crystal, space group, case, theory, remark, result
Al3Pd2U, "P6/mmm, hexagonal", "neutral vacant Al site, 36 atoms per supercell", BEEF-vdW, not the ground state, density of electronic states g(E) within roughly 0.4 eV on either side of the Fermi level 1.036 states/eV per atom; spin polarisation near the Fermi level 54.74 %; M_tot per cell 14.48 Bohr magnetons; maximum spin magnetic moment on a single atom 2.285 Bohr magnetons
SnPd, -, "film with its surfaces parallel to the (110) planes, about 10 Å thick, with lead in place of the outermost tin", DFT-PBEsol, -, density of electronic states g(E) within roughly 0.2 eV on either side of the Fermi level 0.367 states/eV per atom
Mg3Sc6O, R-3m, -, r²SCAN+rVV10, -, density of electronic states g(E) within roughly 0.4 eV on either side of the Fermi level 1.223 states/eV per atom
InRh3, "I4/mmm, tetragonal", "Ge on the In site, substituted fraction x = 1/8", DFT-r2SCAN, -, substitution energy E_sub -0.05 eV
Al2GaSc2N5, "R3m, rhombohedral", "neutral vacant Sc site (site 2 of 2), 40-atom host supercell, chemical potentials taken from the elemental phases", PET-OMat-S (machine-learned potential), -, formation enthalpy 8.03 eV
ScPdGa, P-6m2, "(11-20) surface, 8.7 Å film", r²SCAN+SOC, doubtful: it includes the strain energy of another functional's geometry, surface formation energy 1.63 J/m²
SrB2C2, "I4/mcm, tetragonal", "Ga on the B site, substituted fraction x = 1/16", DD-RSH-CAM, -, calculated max. energy gap near E_F 0.790 eV; calculated occupied-unoccupied gap 0.790 eV
PtIr, -, "film with its surfaces parallel to the (001) planes, about 8 Å thick, with nickel in place of the outermost iridium", HISS, -, density of electronic states g(E) within roughly 0.2 eV on either side of the Fermi level 0.822 states/eV per atom
CsGeO6I, P312, "neutral F interstitial, 27-atom cell, from the pure elements", DFT-PBEsol, -, formation enthalpy 0.37 eV
IrNi5, C2/m, "(100) surface, 15.0 Å film", DFT-PBEsol, -, surface formation energy 2.49 J/m²
K3BiAs6Se12, P-3, "neutral H interstitial, 44-atom cell, from the pure elements", DFT-r2SCAN, -, formation enthalpy 1.50 eV
θ-Al2Cu, I4/mcm, "(101) surface, 3.8 Å film", DFT (LDA), -, density of electronic states g(E) within roughly 0.2 eV on either side of the Fermi level 0.534 states/eV per atom
FeC6N6H8O2, C2/m, -, r²SCAN+rVV10, doubtful, calculated max. energy gap near E_F 1.517 eV
Zr5Ge3, "P63/mcm, hexagonal", "Sn on the Ge site, substituted fraction x = 1/12", DFT-r2SCAN, -, density of electronic states g(E) within roughly 0.4 eV on either side of the Fermi level 0.505 states/eV per atom
WNb2S5Se, "Cm, monoclinic", "neutral vacant Nb site, 36 atoms per supercell", HISS, -, density of electronic states g(E) within roughly 0.4 eV on either side of the Fermi level 0.360 states/eV per atom
NpSi3, P4/mmm, "Ta substituting for Np, 1 in 8", DFT-PBEsol, -, length of lattice vector a 3.964 Å; lattice constant c 3.902 Å; average distance from the impurity site to the 12 nearest atoms 2.760 Å; volumetric strain based on volume per atom -1.299 %
GaIn4P4As, "Imm2, orthorhombic", "(010) surface, thickness t = 6.2 Å", DFT-r2SCAN, doubtful: it includes the strain energy of another functional's geometry, surface formation energy 0.75 J/m²
BiMoTi4, "C2/m, monoclinic", "(010) surface, thickness t = 6.8 Å", r²SCAN+SOC, -, density of electronic states g(E) within roughly 0.2 eV on either side of the Fermi level 1.117 states/eV per atom
CdAg2SiS2Se2, "C2, monoclinic", "Ca on the Ag site, substituted fraction x = 1/8", optB88-vdW, -, calculated max. energy gap near E_F 0.572 eV; calculated occupied-unoccupied gap 0.000 eV
Ga2IrBa, "P63/mmc, hexagonal", "(10-10) surface, thickness t = 7.4 Å", SG4, -, work function 3.29 eV
Ir2Ni, I4/mmm, "(001) surface, 16.2 Å film", DFT-PBEsol, -, work function 5.74 eV
ordered Sn0.1875Ge0.8125, "Cm, monoclinic", "neutral vacant Sn site (site 2 of 3), supercell size: 32 atoms, chemical potential limit: Sn-rich", DFT-HSE06, doubtful: it includes the strain energy of another functional's geometry, formation enthalpy 2.08 eV
Fe8Si, I4/mmm, "(110) surface, 10.3 Å film", PBEsol+DMFT, -, calculated band-gap energy 0.00 eV
Au3Al, Fmmm, -, LAK, -, density of electronic states g(E) within roughly 0.4 eV on either side of the Fermi level 0.264 states/eV per atom